Calculated properties

Ti$_2$Zr$_2$Si$_3$Ge (Pm), +1.2% biaxial strain in the (100) plane by PBE -> longest Si–X distance (X = first-shell neighbor) 2.983 Å, ε$_{zz}$ (z normal to the (100) plane) -0.899 %
AlFeLa$_2$O$_6$ (Fm$\bar{3}$m), at 7.5 GPa by r2SCAN -> lattice parameter a 7.618 Å, density 6.862 g/cm3, mean distance to the closest neighbouring atom 2.032 Å, min. O–1NN distance 1.854 Å, longest O–X distance (X = first-shell neighbor) 1.955 Å, relative volume change -3.414 %
Ge2ZrSnO6 (Amm2) by PBEsol -> density 5.547 g/cm3, mean distance to the closest neighbouring atom 2.015 Å, lattice parameter a 3.949 Å, cell length b 7.965 Å, unit-cell edge length c 8.589 Å, average Ge-site bond length (4 nearest neighbors) 2.320 Å
IrPd$_5$GeSi$_2$ (Amm2), +3% biaxial strain in the (010) plane by PET-OMAD-S (machine-learned potential) -> average volume per atom 15 Å^3/atom
AlBiSc$_2$O$_6$ (R3) by SevenNet-l3i5 (machine-learned potential) -> Hill shear modulus 68.98 GPa, polycrystalline Young's modulus (Hill) 178.2 GPa, second-order elastic constant C$_{11}$ 267.4 GPa, second-order elastic constant C$_{12}$ 127.4 GPa, second-order elastic constant C$_{13}$ 81.00 GPa, second-order elastic constant C$_{33}$ 197.1 GPa
Fe2P-type dipalladium silicide, +2.4% uniaxial strain along [1-100] by r2SCAN -> theoretical bandgap energy 0.0 eV [observed: unstrained Pd2Si (P-62m): band gap = 0 eV (a metal, no gap)]
GeSi$_5$ (Imm2), at 2 GPa by LDA (remark: without LO-TO splitting) -> highest-frequency Γ mode without LO–TO splitting 522 cm^-1
MgCd$_3$S$_3$Se (P3m1) by PBE -> CBM effective mass 0.14 m0
Al$_2$GaTlSb$_4$ (P$\bar{4}$m2) by PET-OMat-S (machine-learned potential) -> B$_0$ 41 GPa
AlNiY$_2$O$_6$ (P4/mmm), at 4.5 GPa by PBE -> lattice parameter a 3.715 Å, unit-cell edge length c 7.358 Å, density 5.878 g/cm3, mean distance to the closest neighbouring atom 1.997 Å, average Y-site bond length (12 nearest neighbors) 2.619 Å
Sc2AgGeN4 (P-6m2), +2.25% shear strain between [0001] and [11-20] by revPBE (remark: doubtful) -> N(E) within ~0.2 eV of E$_F$ 0.190 states/eV per atom
Ba2ScNbO6 (P4/mmm) by SevenNet-0+D3(BJ) (machine-learned potential) -> average volume per atom 14 Å^3/atom
Zn$_2$MgO$_3$ (Imm2), at 15 GPa by r2SCAN -> longest O–X distance (X = first-shell neighbor) 1.927 Å, relative volume change -8.350 %
BiInCu$_6$ (Pmm2), +3% biaxial strain in the (001) plane, other dimensions held by PBE -> mean distance to the closest neighbouring atom 2.646 Å, min. Cu–1NN distance 2.520 Å, longest Cu–X distance (X = first-shell neighbor) 3.306 Å
rock-salt lead monotelluride, -1.2% uniaxial strain along [001] by PBE -> wavenumber of the lowest-lying optical phonon at the Brillouin zone centre (negative if imaginary) 34.12 cm^-1
Si$_2$CGe (P$\bar{4}$m2) by PBE -> N(E) within ~0.2 eV of E$_F$ 0.200 states/eV per atom